First-principles data

Ag2InGaTe2Se2 [C2] was studied in r²SCAN+rVV10, where its V/N equals 28.9 Å³/atom.